DFT results

LiInW2O8 (C2/c), neutral O vacancy (site 2 of 4), 48-atom cell
functional: DFT-HSE06
calculated width of the largest electronic gap close to E$_{F}$: 2.913 eV
calculated HOMO-LUMO energy gap ΔE$_{HL}$: 2.913 eV

MgMnPd6 (I4mm), neutral Mn-on-Mg antisite, 32-atom cell
functional: MS0
DOS within ~0.4 eV of E$_{F}$: 0.699 states/eV per atom
spin polarization around the Fermi energy: -11.79 %
net spin magnetic moment per cell: 27.33 μ_B
largest local spin magnetic moment μ$_{spin}$: 4.196 μ_B